Calculated properties

With transition-state theory on HSE06-D3(BJ)//r2SCAN+rVV10 with a CCSD(T) cluster correction, we obtain for the reaction O-BEt2* + NH3 → O-BEt(NH2)* + C2H6 (co-reactant's ligand exchange; following O-H* + BEt3 → O-BEt2* + C2H6; the grafted B is bonded to one O of the surface) on α-cristobalite SiO₂(101) slab with 4.9 single Si–OH groups per square nanometer of surface (1.63 nm² cell) (remark: r2SCAN+rVV10 missed its lab check on barriers) a log10 of the rate of crossing the barrier in s⁻¹ (from the gas at 1 Torr, per free site, 100 °C) of -10.7, a log10 of the rate of crossing the barrier in s⁻¹ (from the gas at 1 Torr, per free site, 200 °C) of -8.2, a log10 of the rate of crossing the barrier in s⁻¹ (from the gas at 1 Torr, per free site, 300 °C) of -6.6, a log10 of the rate of crossing the barrier in s⁻¹ (from the gas at 1 Torr, per free site, 400 °C) of -5.4, a log10 of the rate constant of crossing the barrier in s⁻¹ (from the adsorbed state, 100 °C) of -10.4 and a log10 of the rate constant of crossing the barrier in s⁻¹ (from the adsorbed state, 200 °C) of -5.7.